Calculations on tetragonal Mo2 O4 Sr1 (space group P4/mmm, #123) with r2SCAN yield a volume per atom of 12 Å^3/atom.
With r²SCAN+DMFT at 600 K, we obtain for tetragonal CuGa2O4 (copper(II) gallate) (space group I41/amd, #141) (double counting: following, bands: r2scan, kelvin: 600) a smaller of the magnetic-ion shares of the valence and conduction band edge states in DMFT, taken as 0 when no gap exists or a wide band sets it of 48 %.
With r2SCAN, we obtain for cubic LiTcO4 (lithium pertechnetate) (space group F-43m, #216) a net magnetization of 0.0 μ_B/atom.
With r²SCAN+rVV10, we obtain for monoclinic As1 Au1 Fe2 (space group P21/m, #11) (remark: the magnetic order is undecided) a net magnetization of 1.4 μ_B/atom.